r²SCAN+rVV10 run on 2D In2Se3 (monolayer, structure type α-In2Se3), at +2% biaxial strain, in a form with sixfold metals and the middle anion moved along a lattice vector, on the polar form's lattice (remark: not checked against measurements) finished: total energy referenced to the polar state = 60.64 meV per 5-atom cell